Simulation summary

Crystal, Symmetry, Case, Method, Remark, E_vac − E_CBM [eV]
Bi3AsSe6, No. 8, "two-dimensional crystal, 1-layer slab", LDA, doubtful, 5.08